Calculated properties

rev-vdW-DF2 predicts that the CH3CH* fragmentation step giving CH3* + CH* on an Rh(111) slab has a C–C separation in the transition state of the bond undergoing scission of 1.90 Å, a magnitude of the TS imaginary frequency with the slab atoms held fixed of 463 cm^-1, a net atomic Bader charges summed over the adsorbate in the transition state of -0.24 e and a zero-point energy contribution to the forward activation barrier of -0.02 eV. rev-vdW-DF2 gives the cleavage of chain-like *C6 into *CCCC and *C2 on the (321) facet of Mo (chain-C6: a chain of bare carbon atoms) (remark: further bonds break past the saddle) a C–C separation in the transition state of the bond undergoing scission of 2.00 Å, a magnitude of the TS imaginary frequency with the slab atoms held fixed of 337 cm^-1, a net atomic Bader charges summed over the adsorbate in the transition state of -3.72 e and a zero-point energy contribution to the forward activation barrier of -0.05 eV. rev-vdW-DF2 gives loss of a C atom from CCC* to the Ir(211) surface, leaving C2* + C* (remark: the barrier may be too low, as DFT didn't follow the whole path) a C–C separation in the transition state of the bond undergoing scission of 1.96 Å, a magnitude of the TS imaginary frequency with the slab atoms held fixed of 43 cm^-1, a net atomic Bader charges summed over the adsorbate in the transition state of -0.99 e and a zero-point energy contribution to the forward activation barrier of -0.05 eV. rev-vdW-DF2 predicts that the reaction CC(O)O* → CO2* + C* on Ru(0001) has a C–C separation in the transition state of the bond undergoing scission of 2.03 Å, a magnitude of the TS imaginary frequency with the slab atoms held fixed of 307 cm^-1, a net atomic Bader charges summed over the adsorbate in the transition state of -0.91 e and a zero-point energy contribution to the forward activation barrier of -0.05 eV.